MoO6Te (P-1, triclinic) by r2SCAN+U → magnetic moment 0.00 μB per atom
LaTe3 (Cmcm, orthorhombic) by r2SCAN+D4 → magnetic moment 0.00 μB per atom
K3AgMg4(AsO4)2(PO4)2·4H2O (P1, triclinic) by derived from HSE06, and from the study of self-trapping (r2SCAN, with the carrier's self-interaction removed), with any spin-orbit correction → theoretical separation of the self-trapped hole level from the CBM (any SOC correction included in the gap) 2.07 eV
Ru3Y5 (P63/mcm, hexagonal) by r²SCAN (remark: the magnetic order is undecided) → magnetic moment 0.04 μB per atom
H6Li4Ru (P4/mnc, tetragonal) by r2SCAN+rVV10 → magnetic moment 0.00 μB per atom
Cu16PoSi7Te32Zn8 (P-42m, tetragonal) by HSEsol → magnetic moment 0.00 μB per atom
Al2Hf (Fd-3m, cubic) by r²SCAN → shear modulus 106 GPa, Young's modulus (Y) 250 GPa
Zn2Be8PoTe9 (P1) by HSE06 with spin-orbit coupling → E_g,dir − E_g (HSE06+SOC) 0.09 eV
Ra4Nb6O13 (I4mm) by r²SCAN → heat of formation -2.80 eV/atom
O6ScY3 (R-3, rhombohedral) by r²SCAN → heat of formation -3.87 eV/atom
MnPd15S16 (C2/m, monoclinic), (11-1) facet by r²SCAN → γ_surf 0.93 J/m2
TaTiW2 (Fm-3m, cubic) by r²SCAN → mean atomic volume 16.5 Å^3/atom